Computed values

| formula | space group | system | functional | result |
|---|---|---|---|---|
| low-pressure magnesium boron nitride | - | Lu_Mg (4-fold site), 1 out of 24 | PBE0 | calculated widest gap near the Fermi level 1.907 eV; calculated gap between filled and empty levels 0.000 eV |
| MgLa2Zn | Fm-3m | neutral Mg vacancy, 32-atom cell | HSE06 | density of states within about 0.4 eV of the Fermi level 0.847 states/eV per atom |
| Mg3Gd2Ni2 | Cmmm | (110) surface, 11.4 Å film | PBEsol | net moment 2.07 μB per atom |
| RuCoNi | C2/m | (100) slab, 20.9 Å slab | HISS | net moment 1.58 μB per atom |